DFT results

Q: What does an optimally tuned hybrid (PBE-based, with a spin-orbit correction) give for ordered Mg0.5Zn0.5SiO3 (space group Pbcn, #60)?
A: The calculated excess of the least direct gap over the band gap, by the optimally tuned hybrid is 0.04 eV.